Q: What does DFT-r2SCAN give for monoclinic Zr$_2$NiPb in P2$_1$/m, no. 11 (cell parameters taken from Zr$_2$NiGe)?
A: The computed band gap is 0.0 eV.